DFT results

a free-standing (-111) film of 6 cation layers cut from monoclinic (P21/c) ZrO2, 2×1 cell, bare, doped with 2 Al for Zr and 1 O vacancy per 89 Å² cell, dopants in the outermost cation layer
functional: one-shot HSE06 on r2SCAN+rVV10 orbitals and geometries
remark: not checked against measurements
solution energy relative to corundum and monoclinic ZrO2: 0.762 eV per Al